With harmonic transition-state theory on optB88-vdW//rev-vdW-DF2, we obtain for the reaction Rh(C2H4)2(acac)* → Rh(C2H4)2* + acac* on Rh(211) precovered with 11.2 H per nm² (1.78 nm² cell, acac: acetylacetonate) (remark: the same calculation in rev-vdW-DF2 missed its lab check on clean surfaces' barriers; may be too fast, as any rise to the separated fragments isn't counted) a log10(kf/s⁻¹) at 200 °C of 9.3, a log10(kf/s⁻¹) at 300 °C of 10.2, a log10(kf/s⁻¹) at 400 °C of 10.8 and a log10 of the unblocked reaction probability per gas-surface encounter at 300 °C (no blocking by the layer) of 0.0.
Calculations on the loss of O from cyclo[CH(O)CHCHCHCHCH](a) to yield C6H6(a) + O(a) on Ir(100) with harmonic transition-state theory on r²SCAN+rVV10//rev-vdW-DF2 (remark: the same calculation in rev-vdW-DF2 missed its lab check on barriers) yield a log10(kf/s⁻¹) at 200 °C of 9.6, a log10(kf/s⁻¹) at 300 °C of 10.3, a log10(kf/s⁻¹) at 400 °C of 10.7 and a 300 °C reverse rate constant per site at unit coverages, log10(k/s⁻¹) of -0.6.
Calculations on the reaction SiH3N(CH3)2* → N(CH3)2* + SiH3* on Ni/Si-terminated NiSi(111) precovered with 0.6 iPr-dad per nm² (1.54 nm² cell, iPr-dad: 1,4-diisopropyl-1,4-diazabutadiene) with harmonic transition-state theory on rev-vdW-DF2 (remark: this method missed its lab check on clean surfaces' barriers; an adsorbed state may be short-lived; may be too fast, as any rise to the separated fragments isn't counted) yield a log10(kf/s⁻¹) at 200 °C of 12.8, a log10(kf/s⁻¹) at 300 °C of 12.8 and a log10(kf/s⁻¹) at 400 °C of 12.8.
With harmonic transition-state theory on optB88-vdW//rev-vdW-DF2, we obtain for the reaction (CH3)2NNH2* → CH3N(CH2)NH2* + H* on Mo(110) precovered with 5.3 I per nm² (1.12 nm² cell) (remark: the same calculation in rev-vdW-DF2 missed its lab check on clean surfaces' barriers; the barrier may be too high, as the path starts above the reactants' lowest state; may be too fast, as any rise to the separated fragments isn't counted) a log10(kf/s⁻¹) at 200 °C of 3.2, a log10(kf/s⁻¹) at 300 °C of 4.7 and a log10(kf/s⁻¹) at 400 °C of 5.8.
With harmonic transition-state theory on rev-vdW-DF2, we obtain for the elementary step cyclo[CH2CHCHCH2CHCHCHCH]* → cyclo[CCH2CHCHCHCHCH2CH]* + H* on the Al/Cu-terminated θ-CuAl2(101) surface (remark: this method missed its lab check on barriers; the surface itself rearranges) a log10(kf/s⁻¹) at 200 °C of 2.6, a log10(kf/s⁻¹) at 300 °C of 4.4, a log10(kf/s⁻¹) at 400 °C of 5.7 and a 300 °C reverse rate constant per site at unit coverages, log10(k/s⁻¹) of 3.6.
With harmonic transition-state theory on rev-vdW-DF2, we obtain for the reaction Co(tmeda)Cl2* → Co(CH3N(CH2)CH2CH2N(CH3)CH3)Cl2* + H* on Si-terminated CoSi2(111) precovered with 6.1 Co per nm² (1.49 nm² cell, tmeda: tetramethylethylenediamine) (remark: this method missed its lab check on clean surfaces' barriers; an adsorbed state may be short-lived; the barrier may be too high, as the path starts above the reactants' lowest state; may be too fast, as any rise to the separated fragments isn't counted) a log10(kf/s⁻¹) at 200 °C of 3.2, a log10(kf/s⁻¹) at 300 °C of 4.6 and a log10(kf/s⁻¹) at 400 °C of 5.6.
With harmonic transition-state theory on RPBE//rev-vdW-DF2, we obtain for Al/Ru-terminated RuAl(110): AlH2(N(CH3)3)* -> AlH(N(CH3)3)* + H* a log10(kf/s⁻¹) at 200 °C of 13.0, a log10(kf/s⁻¹) at 300 °C of 13.1, a log10(kf/s⁻¹) at 400 °C of 13.1 and a 300 °C reverse rate constant per site at unit coverages, log10(k/s⁻¹) of 12.4.
With harmonic transition-state theory on RPBE//rev-vdW-DF2, we obtain for Si3H8* → SiH3SiH2SiH2* + H* over Si-terminated tetragonal WSi2(112) in the presence of 4.8 CH3 per nm² (1.24 nm² cell) (remark: the reactant is unbound in this method, so this means little) a log10(kf/s⁻¹) at 200 °C of -2.6, a log10(kf/s⁻¹) at 300 °C of -0.1 and a log10(kf/s⁻¹) at 400 °C of 1.6.
With harmonic transition-state theory on r²SCAN+rVV10//rev-vdW-DF2, we obtain for the α-hydrogen elimination Ru(C2H5)Cp(CO)2* → Ru(CH3CH)Cp(CO)2* + H* over Ru(10-15) precovered with 8.9 NH per nm² (1.69 nm² cell) (remark: the same calculation in rev-vdW-DF2 missed its lab check on clean surfaces' barriers; may be too fast, as any rise to the separated fragments isn't counted) a log10(kf/s⁻¹) at 200 °C of 13.0, a log10(kf/s⁻¹) at 300 °C of 13.1, a log10(kf/s⁻¹) at 400 °C of 13.1 and a log10 of the unblocked reaction probability per gas-surface encounter at 300 °C (no blocking by the layer) of 0.0.
With harmonic transition-state theory on RPBE//rev-vdW-DF2, we obtain for the reaction Al(N(CH3)2)(CH3)* → Al(N(CH3)2)* + CH3* on Al-terminated D023-ZrAl3(110) a log10(kf/s⁻¹) at 200 °C of 4.3, a log10(kf/s⁻¹) at 300 °C of 5.7, a log10(kf/s⁻¹) at 400 °C of 6.7 and a 300 °C reverse rate constant per site at unit coverages, log10(k/s⁻¹) of 10.7.
With harmonic transition-state theory on r²SCAN+rVV10//rev-vdW-DF2, we obtain for the reaction CoCp2* → Co(cyclo[CCHCHCHCH])(Cp)* + H* on Co/Si-terminated CoSi(100) precovered with 10.2 H per nm² (1.56 nm² cell) (remark: the same calculation in rev-vdW-DF2 missed its lab check on clean surfaces' barriers; the energy of spin polarization is rev-vdW-DF2's; includes a transfer of charge that depends on the cell, and is probably overstated; the slab's lower magnetic state isn't used; may be too fast, as any rise to the separated fragments isn't counted) a log10(kf/s⁻¹) at 200 °C of 9.1, a log10(kf/s⁻¹) at 300 °C of 9.6 and a log10(kf/s⁻¹) at 400 °C of 10.0.
With harmonic transition-state theory on rev-vdW-DF2, we obtain for CH2* → CH* + H* on η2-CuAl(001) (Al/Cu-terminated, axis convention b < c < a) (remark: this method missed its lab check on barriers) a log10(kf/s⁻¹) at 200 °C of -2.5, a log10(kf/s⁻¹) at 300 °C of 0.2, a log10(kf/s⁻¹) at 400 °C of 2.2 and a 300 °C reverse rate constant per site at unit coverages, log10(k/s⁻¹) of 3.5.